Formula, Case, Theory, Remark, Defect relaxation volume in charge state +2 at EF = E_VBM [Å³], "Charge-state +2 relaxation volume, Fermi level pinned to the conduction band edge [Å³]"
m-HfO2, "complex of an O vacancy defect and an In dopant on a Hf site, in its lowest form at each charge", HSE06, not checked against measurements, 2.7, 2.8